DFT results

1. tetragonal Ti2TaSn(110) slab [P4/mmm, #123], film 7.2 angstroms in thickness: r2SCAN average distance from each atom to its closest neighbor 2.790 Å, slab thickness between the outermost nuclei 5.535 Å, shortest interatomic distance 2.731 Å
2. perovskite GdMnO3(100) slab, film 11.1 angstroms in thickness: PBEsol (remark: not the ground state) average distance from each atom to its closest neighbor 1.980 Å, slab thickness between the outermost nuclei 10.15 Å, shortest interatomic distance 1.845 Å
3. FeRhCu2 [I-4m2], (100) surface, 3.7 Å film: r2SCAN average distance from each atom to its closest neighbor 2.491 Å, slab thickness between the outermost nuclei 2.024 Å, shortest interatomic distance 2.470 Å
4. monoclinic CdHg4ZnS6(010) slab [Cm, #8], film 18.4 angstroms in thickness: HSE06 average distance from each atom to its closest neighbor 2.453 Å, slab thickness between the outermost nuclei 16.93 Å, shortest interatomic distance 2.331 Å
5. hexagonal Ru5Rh(11-20) slab [P-6m2, #187], film 4.0 angstroms in thickness: r2SCAN average distance from each atom to its closest neighbor 2.460 Å, slab thickness between the outermost nuclei 2.491 Å, shortest interatomic distance 2.420 Å
6. CaPt4Ge2 [P42/mnm], (001) surface, 7.9 Å film: r2SCAN average distance from each atom to its closest neighbor 2.537 Å, slab thickness between the outermost nuclei 6.346 Å, shortest interatomic distance 2.432 Å
7. hexagonal Hf2Mn3Ga(10-10) slab [P63/mmc, #194], film 8.5 angstroms in thickness: r2SCAN average distance from each atom to its closest neighbor 2.607 Å, slab thickness between the outermost nuclei 8.029 Å, shortest interatomic distance 2.370 Å
8. Ni5Al [Pmmn], (010) surface, 11.1 Å film: r2SCAN average distance from each atom to its closest neighbor 2.424 Å, slab thickness between the outermost nuclei 9.782 Å, shortest interatomic distance 2.384 Å
9. tetragonal Hf3Cu(110) slab [P4/mmm, #123], film 6.6 angstroms in thickness: r2SCAN average distance from each atom to its closest neighbor 2.792 Å, slab thickness between the outermost nuclei 4.339 Å, shortest interatomic distance 2.703 Å
10. orthorhombic V4Pd(010) slab [Fmmm, #69], film 4.2 angstroms in thickness: r2SCAN average distance from each atom to its closest neighbor 2.482 Å, slab thickness between the outermost nuclei 2.188 Å, shortest interatomic distance 2.397 Å
11. rhombohedral YZrP2(10-10) slab [R-3m, #166], film 11.0 angstroms in thickness: r2SCAN average distance from each atom to its closest neighbor 2.612 Å, slab thickness between the outermost nuclei 9.978 Å, shortest interatomic distance 2.447 Å
12. Ge2SeTe [R3m], sheet, 3 layers: rev-vdW-DF2 average distance from each atom to its closest neighbor 2.695 Å, distance between the outermost atomic planes 21.41 Å, mean interlayer spacing ⟨d⟩ 8.050 Å
13. hexagonal BaRh2In(10-10) slab [P63/mmc, #194], film 4.0 angstroms in thickness: r2SCAN average distance from each atom to its closest neighbor 2.679 Å, slab thickness between the outermost nuclei 3.753 Å, shortest interatomic distance 2.658 Å
14. tetragonal Hf4NiGe(100) slab [I422, #97], film 9.7 angstroms in thickness: r2SCAN average distance from each atom to its closest neighbor 2.671 Å, slab thickness between the outermost nuclei 8.129 Å, shortest interatomic distance 2.579 Å
15. tetragonal TbNi2B2C(100) slab [I4/mmm, #139], film 7.0 angstroms in thickness: PBEsol average distance from each atom to its closest neighbor 1.819 Å, slab thickness between the outermost nuclei 5.415 Å, shortest interatomic distance 1.456 Å
16. rhombohedral NaScS2(11-20) slab [R-3m, #166], film 5.6 angstroms in thickness: HSE06 average distance from each atom to its closest neighbor 2.552 Å, slab thickness between the outermost nuclei 3.958 Å, shortest interatomic distance 2.416 Å
17. perovskite CdSnO3(001) slab, film 11.0 angstroms in thickness: HSE06 average distance from each atom to its closest neighbor 2.083 Å, slab thickness between the outermost nuclei 9.967 Å, shortest interatomic distance 1.968 Å
18. Fr2Te3 [Cmc21], (110) surface, 6.9 Å film: HSE06 average distance from each atom to its closest neighbor 3.185 Å, slab thickness between the outermost nuclei 5.876 Å, shortest interatomic distance 2.751 Å
19. RbCuCl3 [I4/mcm], (100) surface, 10.5 Å film: r2SCAN average distance from each atom to its closest neighbor 2.462 Å, slab thickness between the outermost nuclei 10.13 Å, shortest interatomic distance 2.174 Å
20. TaWN2 [Cmc21], (010) surface, 8.7 Å film: r2SCAN average distance from each atom to its closest neighbor 2.134 Å, slab thickness between the outermost nuclei 7.077 Å, shortest interatomic distance 2.058 Å
21. monoclinic CsAsF4(100) slab [C2, #5], film 15.2 angstroms in thickness: HSE06 average distance from each atom to its closest neighbor 2.021 Å, slab thickness between the outermost nuclei 13.86 Å, shortest interatomic distance 1.748 Å
22. Co2Pd2Ni3 [Imm2], (110) surface, 10.4 Å film: r2SCAN average distance from each atom to its closest neighbor 2.461 Å, slab thickness between the outermost nuclei 8.615 Å, shortest interatomic distance 2.382 Å
23. cubic Sr2P(110) slab [Fd-3m, #227], film 11.0 angstroms in thickness: r2SCAN average distance from each atom to its closest neighbor 2.904 Å, slab thickness between the outermost nuclei 8.406 Å, shortest interatomic distance 2.827 Å
24. AgIn4 [I4/m], (100) surface, 3.4 Å film: PBEsol average distance from each atom to its closest neighbor 2.909 Å, slab thickness between the outermost nuclei 2.609 Å, shortest interatomic distance 2.903 Å